1. amorphous phase of In-Ga-Zn-O with 3:1:2 cation stoichiometry, In atom (bonded to 5 O and 1 H; to 5 O without the defect; 2.10 Å from the defect) at interstitial H (charge -1; as H on metal; nearest metals Zn at 1.6 Å, In at 2.1 Å, Zn at 2.6 Å, Zn at 2.7 Å and Zn at 3.1 Å): r²SCAN (remark: such values missed their lab check, which had only other elements; a learned potential made the glass; usually not the lowest form at this charge) ¹¹⁵In quadrupole coupling C_Q (eQV_zz/h) -114 MHz, asymmetry η_Q of the quadrupole coupling tensor 0.60
2. formation of CH2* and CH* from CH2CH* on (10-11)-oriented hexagonal MoSi2 with a terminating Si layer: harmonic transition-state theory on optB88-vdW//rev-vdW-DF2 (remark: the same calculation in rev-vdW-DF2 missed its lab check on barriers) log10 of the forward rate constant in s⁻¹ at 200 °C 2.8, log10 of the forward rate constant in s⁻¹ at 300 °C 4.6, log10 of the forward rate constant in s⁻¹ at 400 °C 5.9, lg(k_rev/s⁻¹) at 300 °C, site-normalised, unit coverages 3.3
3. amorphous HfO2 film surface with an areal OH density of 6.7/nm², reaction O-H* + Ti(NMe2)4 → O-Ti(NMe2)3* + HNMe2 (Ti(NMe2)4 = tetrakis(dimethylamido)titanium), 1.19 nm² cell, gas at 10 Pa: transition-state theory on r2SCAN+rVV10 (remark: this method missed its lab check on sticking probabilities; includes a rearrangement of the surface; one patch of a glass that a learned potential made; other bonds change too) log10 of the net rate per site in s⁻¹ at 150 °C, ignoring competing reactions 4.2, log10 of the net rate per site in s⁻¹ at 250 °C, ignoring competing reactions 4.2, log10 of the net rate per site in s⁻¹ at 350 °C, ignoring competing reactions 4.1, log10 of the net rate per site in s⁻¹ at 450 °C, ignoring competing reactions 4.1
4. gaseous Mg(NH2)(OiPr)⁻, doublet, anion of: amido(isopropoxo)magnesium: ωB97X-D3(BJ) charge on the Mg atom from Hirshfeld population analysis (HPA) 0.04 e, amido ligand charge (Hirshfeld) -0.47 e, q_Hirshfeld(OiPr) -0.58 e, Hirshfeld atomic spin population of magnesium 0.85, net spin population on the amido moiety in the Hirshfeld scheme 0.06, Hirshfeld spin population of the OiPr group 0.09
5. zincblende Ga0.75Sc0.25N with 12.5% B cation substitution, stress-free, one quasi-random Ga30Sc12B6N48 cell: r2SCAN+rVV10 Q_Bader(Ga), mean 1.62 e, Q_Bader(Sc), mean 1.88 e, Q_Bader(B), mean 2.23 e, Q_Bader(N), mean -1.76 e
6. phosphosilicate glass with one P to eight Si (modelled as Si32P4O74), one Ne atom, at one cell's lowest site, centred 2.96 Å from the nearest atom of the undisturbed glass, closest contact Ne to O 2.97 Å: PBE0-D3(BJ) on r2SCAN+rVV10 geometries (remark: not checked against measurements; the glass is a bond-switching model) gas insertion energy E_ins (w.r.t. the free gas, negative for binding) -0.07 eV
7. α-cristobalite SiO2(101) with 4.9 OCH3 per nm², aniline adsorbed, 1.63 nm² cell: r2SCAN+rVV10 supercell dipole moment change due to adsorption, positive when the positive end points to the vacuum -0.44 e Å, shift in the adsorption energy due to zero-point vibrations 0.03 eV, entropy of adsorption in the harmonic approximation at 250 °C and 1 bar -167 J/(mol K)
8. CSL Σ3 symmetric tilt grain boundary on (111), tilt axis [1-10], in fcc Rh: r²SCAN largest interstitial site radius, taken to the nearest atomic centre rather than the atom's surface 1.90 Å
9. clean (10-10) surface of AlN following HCl adsorption to a coverage of 9.7 molecules/nm², removal of one surface atom as NH3(g), 0.93 nm² cell: rev-vdW-DF2//r2SCAN+rVV10 (remark: not checked against measurements; a rebuilt layer, which a real surface needn't reach; an upper bound) minimum removal energy over the sites sampled, any ligands coming from the surface 2.43 eV
10. the aqueous cleavage of the Si-N bond of SiH-NH at a corner of the cage Si4(NH)6, whose other corners bear H (a cluster model of silicon nitride) by HF, 3 further explicit waters, etchant at 1 mol/L, associative path: ωB97M-V/C-PCM//B3LYP-D4 (remark: this method missed its lab check) complexation free energy at 25 °C (reactant complex minus separated reactants) 21.3 kJ/mol, Gibbs free energy of the first transition state (Si-F bond formation) relative to the separated reactants at 25 °C 29.0 kJ/mol, G_rel of the intermediate (adduct, 25 °C, separated reactants as reference) -42.5 kJ/mol, G(product complex) − G(separated reactants) at 25 °C -113.1 kJ/mol
11. zinc-blende BAs, Y incorporated on the B sublattice, neutral, Y relaxed off the site, like an interstitial beside a vacancy: HSE06 (remark: from a small supercell, whose images affect the defect strongly) on-site spring constant k_min of yttrium in the most compliant direction 7.7 eV/Å², intermediate principal value of the onsite force-constant tensor Φ_ii of the yttrium atom 24.2 eV/Å², Y self-force constant along the stiffest principal axis 24.2 eV/Å²
12. Si-I, substitutional In impurity, charge -1, no free-carrier scattering, 1e20 defects/cm³: r2SCAN + T-matrix and Boltzmann transport (remark: this method missed its lab check on dopants that give free carriers) mean phonon-defect scattering rate τ⁻¹ at a frequency of 1 THz 0.38 ns⁻¹, mean phonon-defect scattering rate τ⁻¹ at a frequency of 1.5 THz 3.3 ns⁻¹, mean phonon-defect scattering rate τ⁻¹ at a frequency of 2 THz 38 ns⁻¹, mean phonon-defect scattering rate τ⁻¹ at a frequency of 3 THz 100 ns⁻¹, mean phonon-defect scattering rate τ⁻¹ at a frequency of 4 THz 96 ns⁻¹, mean phonon-defect scattering rate τ⁻¹ at a frequency of 6 THz 92 ns⁻¹